DFT results

Calculations on the ligand transfer F* + TiCl4 → Cl* + TiFCl3, which hands Cl to a top Hf atom (originally bonded to 6 F; already with 1 Cl in place of as many F) on (100) HfF₄ surface (A = 1.52 nm² per surface cell) with r²SCAN+rVV10 yield a product-state length of the new Cl-Hf bond of 2.41 Å.